DFT results

formula	space group	functional	calculated bandgap energy [eV]
RbNbB2O6	Pmn2_1	DFT-HSE06	5.0
Li7O2N	R3m	DFT-HSE06	4.2
CoSiO3	C2/c	r2SCAN+U	3.2
PbCdOF2	Cmcm	DFT-HSE06	3.2
Lu2Hf5O13	P1	DFT-HSE06	6.2
Rb2TcF6	P-3m1	DFT-HSE06	4.5
tetragonal KCrF3	-	DFT-HSE06	3.5
CsNaZnO2	C2/c	DFT-r2SCAN	2.9